DFT results

When SrNi$_2$B$_2$C(213) (I4/mmm, #139) (ISPIN = 1) is calculated with DFT (r2SCAN), the vacuum work function is 3.19 eV.

When niobium monoarsenide(001) (Pmmn, #59) is calculated with DFT (r2SCAN), the vacuum work function is 5.33 eV.

When monoclinic Ta$_6$S(110) is calculated with DFT (r2SCAN), the vacuum work function is 4.02 eV.

We ran r²SCAN+rVV10 on Y$_2$Ge$_3$Cl(010) (Cmcm, #63) and found that its vacuum work function is 3.07 eV.

When the (001) surface of Ni3Rh2CdGa4Pb (P4/nmm) (no spin) is calculated with DFT (r2SCAN), the vacuum work function is 4.06 eV.

We ran DFT (PBEsol) on SrHfZrOs$_3$PtAl$_2$(001) (Pmmn, #59) and found that its vacuum work function is 2.56 eV.

When Mg$_2$CuZn$_3$(01$\bar{1}$5) (R$\bar{3}$m, #166) is calculated with DFT (r2SCAN), the vacuum work function is 4.10 eV.

We ran DFT (r2SCAN) on a (10-12) slab of RbK2Pt8 (P6_3/mmc, no. 194) and found that its vacuum work function is 3.59 eV.

When LaGeBi$_2$(001) (Pmma, #51) is calculated with optB86b-vdW, the vacuum work function is 4.64 eV.

When the (211) surface of Lu3AlN (Pm-3m) is calculated with DFT (r2SCAN), the vacuum work function is 3.05 eV.

We ran DFT (PBEsol) on LaCo$_2$Al$_9$(10$\bar{1}$1) (P6/mmm, #191) (ISPIN = 1) and found that its vacuum work function is 3.83 eV.

When cadmium metal(111) (Fm$\bar{3}$m, #225) is calculated with DFT (r2SCAN), the vacuum work function is 3.94 eV. As measured, Cd (A3, P63/mmc) has a work function of 4.1 eV.